Calculated properties

r2SCAN+U predicts that triclinic SrCaCo(PO4)2 (P-1) has a rms displacement at 298 K (O, a) of 0.104 Å, a rms displacement at 298 K (O, b) of 0.098 Å and a rms displacement at 298 K (O, c) of 0.098 Å.
r²SCAN gives RbY2CuS4 (Cmcm) a rms displacement at 298 K (Cu, a) of 0.115 Å, a rms displacement at 298 K (Cu, b) of 0.114 Å, a rms displacement at 298 K (Cu, c) of 0.101 Å, a rms displacement at 298 K (S, a) of 0.085 Å, a rms displacement at 298 K (S, b) of 0.093 Å and a rms displacement at 298 K (S, c) of 0.095 Å.
r²SCAN predicts that monoclinic ordered K1.5Na0.5ThO3 (C2/c) has a rms displacement at 298 K (K, a) of 0.131 Å, a rms displacement at 298 K (K, b) of 0.138 Å, a rms displacement at 298 K (K, c) of 0.115 Å, a rms displacement at 298 K (Na, a) of 0.126 Å, a rms displacement at 298 K (Na, b) of 0.126 Å and a rms displacement at 298 K (Na, c) of 0.152 Å.
r2SCAN+rVV10 gives tetragonal ordered Cu3Ta0.5Nb0.5Te4 (P-4m2) a rms displacement at 298 K (Te, c) of 0.101 Å and a rms displacement at 298 K (Te, perpendicular to c) of 0.101 Å.
r2SCAN+rVV10 gives BaSrMgAsP (Cmc21) a rms displacement at 298 K (Mg, a) of 0.093 Å, a rms displacement at 298 K (Mg, b) of 0.100 Å, a rms displacement at 298 K (Mg, c) of 0.114 Å, a rms displacement at 298 K (As, a) of 0.088 Å, a rms displacement at 298 K (As, b) of 0.097 Å and a rms displacement at 298 K (As, c) of 0.092 Å.
r2SCAN+rVV10 predicts that monoclinic AgPb2Br5 (C2/c) has a rms displacement at 298 K (Br, a) of 0.144 Å, a rms displacement at 298 K (Br, b) of 0.159 Å and a rms displacement at 298 K (Br, c) of 0.152 Å.
r²SCAN gives orthorhombic SrPdIn4 (Cmcm) a rms displacement at 298 K (In, a) of 0.115 Å, a rms displacement at 298 K (In, b) of 0.108 Å and a rms displacement at 298 K (In, c) of 0.125 Å.
r²SCAN gives tetragonal Ca2BiH (P4/nmm) a rms displacement at 298 K (Ca, c) of 0.104 Å, a rms displacement at 298 K (Ca, perpendicular to c) of 0.108 Å, a rms displacement at 298 K (Bi, c) of 0.091 Å, a rms displacement at 298 K (Bi, perpendicular to c) of 0.098 Å, a rms displacement at 298 K (H, c) of 0.147 Å and a rms displacement at 298 K (H, perpendicular to c) of 0.169 Å.
r2SCAN+rVV10 predicts that defect chalcopyrite HgIn2Te4 has a rms displacement at 298 K (Hg, c) of 0.162 Å, a rms displacement at 298 K (Hg, perpendicular to c) of 0.161 Å, a rms displacement at 298 K (In, c) of 0.129 Å, a rms displacement at 298 K (In, perpendicular to c) of 0.136 Å, a rms displacement at 298 K (Te, c) of 0.128 Å and a rms displacement at 298 K (Te, perpendicular to c) of 0.130 Å.
r²SCAN gives orthorhombic AgMgF3 (Pnma) a rms displacement at 298 K (F, a) of 0.130 Å, a rms displacement at 298 K (F, b) of 0.121 Å and a rms displacement at 298 K (F, c) of 0.117 Å.
r²SCAN gives tetragonal ordered Al2CSe0.5S0.5 (I-4) a rms displacement at 298 K (S, c) of 0.075 Å and a rms displacement at 298 K (S, perpendicular to c) of 0.070 Å.
r2SCAN+U gives KNiGa2(PO4)3·2H2O (C2/c) a rms displacement at 298 K (P, a) of 0.073 Å, a rms displacement at 298 K (P, b) of 0.078 Å, a rms displacement at 298 K (P, c) of 0.072 Å, a rms displacement at 298 K (O, a) of 0.105 Å, a rms displacement at 298 K (O, b) of 0.100 Å and a rms displacement at 298 K (O, c) of 0.107 Å.
r²SCAN gives BaSr(CO3)2 (C2/c) a rms displacement at 298 K (Ba, a) of 0.101 Å, a rms displacement at 298 K (Ba, b) of 0.094 Å, a rms displacement at 298 K (Ba, c) of 0.102 Å, a rms displacement at 298 K (Sr, a) of 0.096 Å, a rms displacement at 298 K (Sr, b) of 0.091 Å and a rms displacement at 298 K (Sr, c) of 0.090 Å.
r²SCAN predicts that monoclinic BiMgO(PO4) (P21/c) has a rms displacement at 298 K (Bi, a) of 0.078 Å, a rms displacement at 298 K (Bi, b) of 0.072 Å, a rms displacement at 298 K (Bi, c) of 0.077 Å, a rms displacement at 298 K (Mg, a) of 0.075 Å, a rms displacement at 298 K (Mg, b) of 0.080 Å and a rms displacement at 298 K (Mg, c) of 0.082 Å.
r2SCAN+rVV10 predicts that orthorhombic Sr3BiP (Pnma) has a rms displacement at 298 K (P, a) of 0.101 Å, a rms displacement at 298 K (P, b) of 0.107 Å and a rms displacement at 298 K (P, c) of 0.108 Å.
r²SCAN predicts that orthorhombic Ba3Pt4Al4 (Cmcm) has a rms displacement at 298 K (Al, a) of 0.104 Å, a rms displacement at 298 K (Al, b) of 0.116 Å and a rms displacement at 298 K (Al, c) of 0.119 Å.
r2SCAN+rVV10 predicts that hexagonal Ca5Sb3 (P63/mcm) has a rms displacement at 298 K (Ca, c) of 0.149 Å, a rms displacement at 298 K (Ca, perpendicular to c) of 0.104 Å, a rms displacement at 298 K (Sb, c) of 0.117 Å and a rms displacement at 298 K (Sb, perpendicular to c) of 0.086 Å.
r2SCAN+U predicts that monoclinic Sr2Mn(OH)6 (P21/c) has a rms displacement at 298 K (O, a) of 0.117 Å, a rms displacement at 298 K (O, b) of 0.110 Å, a rms displacement at 298 K (O, c) of 0.115 Å, a rms displacement at 298 K (H, a) of 0.166 Å, a rms displacement at 298 K (H, b) of 0.181 Å and a rms displacement at 298 K (H, c) of 0.155 Å.
r²SCAN gives rhombohedral LaAl(BO3)2 (R-3) a rms displacement at 298 K (La, c) of 0.076 Å, a rms displacement at 298 K (La, perpendicular to c) of 0.097 Å, a rms displacement at 298 K (Al, c) of 0.076 Å, a rms displacement at 298 K (Al, perpendicular to c) of 0.066 Å, a rms displacement at 298 K (B, c) of 0.081 Å and a rms displacement at 298 K (B, perpendicular to c) of 0.071 Å.
r²SCAN gives trigonal ThAg2P2 (P-3m1) a rms displacement at 298 K (Th, c) of 0.079 Å, a rms displacement at 298 K (Th, perpendicular to c) of 0.070 Å, a rms displacement at 298 K (Ag, c) of 0.108 Å, a rms displacement at 298 K (Ag, perpendicular to c) of 0.114 Å, a rms displacement at 298 K (P, c) of 0.081 Å and a rms displacement at 298 K (P, perpendicular to c) of 0.080 Å.
r2SCAN+rVV10 gives hexagonal NaBaBi (P-62m) a rms displacement at 298 K (Na, c) of 0.144 Å, a rms displacement at 298 K (Na, perpendicular to c) of 0.151 Å, a rms displacement at 298 K (Ba, c) of 0.116 Å, a rms displacement at 298 K (Ba, perpendicular to c) of 0.122 Å, a rms displacement at 298 K (Bi, c) of 0.106 Å and a rms displacement at 298 K (Bi, perpendicular to c) of 0.117 Å.
r²SCAN predicts that shortite Na2Ca2(CO3)3 has a rms displacement at 298 K (C, a) of 0.090 Å, a rms displacement at 298 K (C, b) of 0.090 Å, a rms displacement at 298 K (C, c) of 0.088 Å, a rms displacement at 298 K (O, a) of 0.115 Å, a rms displacement at 298 K (O, b) of 0.104 Å and a rms displacement at 298 K (O, c) of 0.112 Å.
r²SCAN predicts that LaBiO4 (C2/c) has a rms displacement at 298 K (O, a) of 0.088 Å, a rms displacement at 298 K (O, b) of 0.087 Å and a rms displacement at 298 K (O, c) of 0.091 Å.
r²SCAN gives tetragonal PdAlCr4S8 (I-4m2) a rms displacement at 298 K (S, c) of 0.081 Å and a rms displacement at 298 K (S, perpendicular to c) of 0.079 Å.